DFT results

| Formula | Space group | System | Method | Remark | γ$_{surf}$ [J m⁻²] |
|---|---|---|---|---|---|
| O-AlNbTi$_2$ (221) | - | - | r2SCAN | - | 2.13 |
| Au$_4$Cu$_{15}$Ge (113) | P4/mmm, tetragonal | - | r2SCAN | - | 1.38 |
| SnCd$_7$Cu$_{16}$Si$_8$S$_{32}$ (100) | Cm, monoclinic | - | r2SCAN | - | 0.24 |
| Zn$_{12}$Mg$_3$SiTe$_{16}$ (100) | I$\bar{4}$m2, tetragonal | - | r2SCAN | - | 0.28 |
| ZrMnO$_3$ (02$\bar{2}$1) | R3c, rhombohedral | - | r²SCAN+U | - | 1.59 |
| Nb$_4$In$_3$CuBi$_8$O$_{28}$ (011) | P1, triclinic | - | r2SCAN | may be polar | 0.71 |
| AgSn2Se3 | C2/m | (20-1) surface | r²SCAN+rVV10 | - | 0.47 |
| Mg$_2$BiO$_4$ (311) | Fd$\bar{3}$m, cubic | - | r2SCAN | - | 0.90 |
| ordered Hf$_{1.875}$Zr$_{0.125}$CN (10$\bar{1}$) | P1, triclinic | - | r2SCAN | - | 2.70 |
| kesterite-type ZnCu$_2$GeSe$_4$ (110) | - | - | r²SCAN+rVV10 | may be polar | 0.64 |
| Al$_5$Fe$_2$Ti (116) | I4/mmm, tetragonal | - | r2SCAN | - | 1.68 |
| PtTiSi (100) | Pnma, orthorhombic | - | r²SCAN+rVV10 | - | 2.73 |